PET-MAD-S 1.6 (machine-learned potential) gives CaF2-type nickel disilicide a GH of 85.74 GPa, a Young's modulus (Voigt–Reuss–Hill average) of 219.6 GPa, a c11 of 262.4 GPa, a c12 of 119.2 GPa and a c44 of 96.72 GPa.
GGA-PBEsol gives PbSi3C4 (Pmm2) a mean atomic volume of 11.9 Å3/atom.